Formula, Case, Theory, Remark, Arrhenius activation energy of molecular desorption (250 °C) [eV], Log10 of the rate constant of molecular desorption in s⁻¹ (150 °C), Log10 of the rate constant of molecular desorption in s⁻¹ (250 °C), Log10 of the rate constant of molecular desorption in s⁻¹ (350 °C)
amorphous SiO2 with 4.1×10¹⁴ OH/cm², "HfCl4 adsorbed on a full inhibitor layer of pivalic acid (bound by tBuCOOH + OH* → C5H9O2* + H2O; 2.8 per nm²), 1.45 nm² supercell", transition-state theory on HSE06-D3(BJ)//r2SCAN+rVV10, not checked against measurements; one patch of a glass that a learned potential made; the slab has a lower form; with estimated vibrations, 1.16, 4.0, 6.7, 8.5